Within r²SCAN, a (001) slab of MgYSc [P4/nmm, No. 129] (13.8 Å thick layer) is found to have an average distance from each atom to its closest neighbor of 3.261 Å, a slab thickness d between the centres of the outermost atoms of 11.44 Å and a minimum nearest-neighbour distance of 3.114 Å.
A (110) slab of Mg3ZnAl [C2/m, No. 12] (16.7 Å thick layer) was studied in r²SCAN, where its average distance from each atom to its closest neighbor equals 2.778 Å, its slab thickness d between the centres of the outermost atoms equals 16.11 Å and its minimum nearest-neighbour distance equals 2.575 Å.
A (110) slab of Sr3Mg2Au3Sn [Amm2, No. 38] (8.2 Å thick layer) was studied in r²SCAN, where its average distance from each atom to its closest neighbor equals 2.871 Å, its slab thickness d between the centres of the outermost atoms equals 7.632 Å and its minimum nearest-neighbour distance equals 2.668 Å.
The (010) surface of HgZnS2 [Pmc21] (6.9 Å film) was studied in HSE06, where its average distance from each atom to its closest neighbor equals 2.375 Å, its slab thickness d between the centres of the outermost atoms equals 4.864 Å and its minimum nearest-neighbour distance equals 2.348 Å.
Within PBEsol, a thin (100)-oriented layer of ZrPd2Zn2 (≈11-Å-thick layer with the outermost Pd substituted by Pt, indices in the ordered crystal's lattice basis) is found to have an average distance from each atom to its closest neighbor of 2.606 Å, a vertical height h between the lowest and highest atoms of 9.505 Å and a nearest-neighbour distance from a substitution site to the rest of the slab of 2.576 Å.
A (001) film of Ta2W3 (about 8 Å thick ({100} on the underlying cubic axes), with Nb for the outermost W) was studied in PBEsol, where its average distance from each atom to its closest neighbor equals 2.761 Å, its vertical height h between the lowest and highest atoms equals 6.389 Å and its nearest-neighbour distance from a substitution site to the rest of the slab equals 2.757 Å.
Within PBEsol, a thin (11-20)-oriented layer of AuSnAs (≈8-Å-thick layer with the outermost Au substituted by Li, indices in the ordered crystal's lattice basis) is found to have an average distance from each atom to its closest neighbor of 2.631 Å, a vertical height h between the lowest and highest atoms of 5.735 Å and a nearest-neighbour distance from a substitution site to the rest of the slab of 2.563 Å.
The (10-10) surface of CdGa2HfO6 [P-3m1] (11.9 Å film) was studied in HSE06, where its average distance from each atom to its closest neighbor equals 1.912 Å, its slab thickness d between the centres of the outermost atoms equals 11.20 Å and its minimum nearest-neighbour distance equals 1.740 Å.
The (110) surface of Ta5Ru [P4/mmm] (6.8 Å film) was studied in r²SCAN, where its average distance from each atom to its closest neighbor equals 2.727 Å, its slab thickness d between the centres of the outermost atoms equals 4.599 Å and its minimum nearest-neighbour distance equals 2.586 Å.
A thin (100)-oriented layer of Au2Cu8Ge (≈13-Å-thick layer with the outermost Au substituted by Hg, indices in the ordered crystal's lattice basis) was studied in PBEsol, where its average distance from each atom to its closest neighbor equals 2.512 Å, its vertical height h between the lowest and highest atoms equals 10.98 Å and its nearest-neighbour distance from a substitution site to the rest of the slab equals 2.611 Å.
Within r²SCAN, a (100) slab of TiPdNiAu [I-4m2, No. 119] (9.6 Å thick layer) is found to have an average distance from each atom to its closest neighbor of 2.613 Å, a slab thickness d between the centres of the outermost atoms of 7.972 Å and a minimum nearest-neighbour distance of 2.482 Å.
A (11-20) slab of BaNiCu2 [R3m, No. 160] (8.3 Å thick layer) was studied in r²SCAN, where its average distance from each atom to its closest neighbor equals 2.488 Å, its slab thickness d between the centres of the outermost atoms equals 7.335 Å and its minimum nearest-neighbour distance equals 2.346 Å.
Within PBEsol, a thin (101)-oriented layer of ScTa2Ga4 (≈13-Å-thick layer with the outermost Ga substituted by Al, indices in the ordered crystal's lattice basis) is found to have an average distance from each atom to its closest neighbor of 2.677 Å, a vertical height h between the lowest and highest atoms of 11.05 Å and a nearest-neighbour distance from a substitution site to the rest of the slab of 2.713 Å.
A (10-10) slab of WCoGe [P-62m, No. 189] (15.6 Å thick layer) was studied in r²SCAN, where its average distance from each atom to its closest neighbor equals 2.400 Å, its slab thickness d between the centres of the outermost atoms equals 14.72 Å and its minimum nearest-neighbour distance equals 2.277 Å.
Within r²SCAN, a (001) slab of TiAl8 [I4/mmm, No. 139] (7.8 Å thick layer) is found to have an average distance from each atom to its closest neighbor of 2.763 Å, a slab thickness d between the centres of the outermost atoms of 6.008 Å and a minimum nearest-neighbour distance of 2.710 Å.
A (110) slab of TaPd [P4/nmm, No. 129] (4.6 Å thick layer) was studied in r²SCAN, where its average distance from each atom to its closest neighbor equals 2.556 Å, its slab thickness d between the centres of the outermost atoms equals 2.338 Å and its minimum nearest-neighbour distance equals 2.556 Å.
Within HSE06, a (110) slab of SrGeN2 [I-42d, No. 122] (4.0 Å thick layer) is found to have an average distance from each atom to its closest neighbor of 1.933 Å, a slab thickness d between the centres of the outermost atoms of 2.409 Å and a minimum nearest-neighbour distance of 1.733 Å.
A (010) slab of GaAlBAs3 [Cm, No. 8] (7.5 Å thick layer) was studied in HSE06, where its average distance from each atom to its closest neighbor equals 2.189 Å, its slab thickness d between the centres of the outermost atoms equals 6.198 Å and its minimum nearest-neighbour distance equals 2.032 Å.
Within r²SCAN, a (001) slab of gamma-TaNO (19.2 Å thick layer) is found to have an average distance from each atom to its closest neighbor of 1.939 Å, a slab thickness d between the centres of the outermost atoms of 17.54 Å and a minimum nearest-neighbour distance of 1.871 Å.
Within PBEsol, a (0001) film of Ru2IrO6 (about 8 Å thick ({111} on the underlying cubic axes), with S for the outermost O) is found to have an average distance from each atom to its closest neighbor of 2.118 Å, a vertical height h between the lowest and highest atoms of 8.020 Å and a nearest-neighbour distance from a substitution site to the rest of the slab of 2.203 Å.
A (010) slab of CdSnAsSb [Cc, No. 9] (17.9 Å thick layer) was studied in r²SCAN, where its average distance from each atom to its closest neighbor equals 2.674 Å, its slab thickness d between the centres of the outermost atoms equals 16.52 Å and its minimum nearest-neighbour distance equals 2.521 Å.
A (110) slab of CsCl-type TmAu (7.5 Å thick layer) was studied in PBEsol, where its average distance from each atom to its closest neighbor equals 2.994 Å, its slab thickness d between the centres of the outermost atoms equals 4.990 Å and its minimum nearest-neighbour distance equals 2.930 Å.
The (311) surface of L12 TaIr3 [Pm-3m] (5.9 Å film) was studied in r²SCAN, where its average distance from each atom to its closest neighbor equals 2.634 Å, its slab thickness d between the centres of the outermost atoms equals 4.443 Å and its minimum nearest-neighbour distance equals 2.584 Å.
A (101) slab of Fe3B2 [P4/mbm, No. 127] (5.0 Å thick layer) was studied in PBEsol, where its average distance from each atom to its closest neighbor equals 1.953 Å, its slab thickness d between the centres of the outermost atoms equals 4.268 Å and its minimum nearest-neighbour distance equals 1.779 Å.
A (101) slab of Rh5Pt2 [I4/mmm, No. 139] (8.0 Å thick layer) was studied in r²SCAN, where its average distance from each atom to its closest neighbor equals 2.604 Å, its slab thickness d between the centres of the outermost atoms equals 7.260 Å and its minimum nearest-neighbour distance equals 2.540 Å.
Within HSE06, a (100) slab of GeSe (germanium selenide) [Imm2, No. 44] (11.3 Å thick layer) is found to have an average distance from each atom to its closest neighbor of 2.498 Å, a slab thickness d between the centres of the outermost atoms of 9.781 Å and a minimum nearest-neighbour distance of 2.250 Å.
Within PBEsol, the (100) surface of Sc4FeRh3 [I4/mmm] (8.9 Å film) is found to have an average distance from each atom to its closest neighbor of 2.662 Å, a slab thickness d between the centres of the outermost atoms of 6.841 Å and a minimum nearest-neighbour distance of 2.593 Å.
A (110) slab of RbKAuAs [Ama2, No. 40] (4.9 Å thick layer) was studied in PBEsol, where its average distance from each atom to its closest neighbor equals 2.851 Å, its slab thickness d between the centres of the outermost atoms equals 4.660 Å and its minimum nearest-neighbour distance equals 2.396 Å.
Within PBEsol, a (001) slab of rocksalt neptunium antimonide (18.4 Å thick layer) is found to have an average distance from each atom to its closest neighbor of 3.037 Å, a slab thickness d between the centres of the outermost atoms of 15.71 Å and a minimum nearest-neighbour distance of 2.986 Å.
A (10-10) slab of TiNbFe4 [P-3m1, No. 164] (4.0 Å thick layer) was studied in PBEsol (remark: doubtful), where its average distance from each atom to its closest neighbor equals 2.409 Å, its slab thickness d between the centres of the outermost atoms equals 2.797 Å and its minimum nearest-neighbour distance equals 2.279 Å.
Within r²SCAN, a (110) slab of Co2PtPd [P4/mmm, No. 123] (3.7 Å thick layer) is found to have an average distance from each atom to its closest neighbor of 2.525 Å, a slab thickness d between the centres of the outermost atoms of 1.944 Å and a minimum nearest-neighbour distance of 2.467 Å.
Within r²SCAN, a (001) slab of Ba3AuAg3 [C2/m, No. 12] (15.9 Å thick layer) is found to have an average distance from each atom to its closest neighbor of 3.073 Å, a slab thickness d between the centres of the outermost atoms of 13.76 Å and a minimum nearest-neighbour distance of 2.756 Å.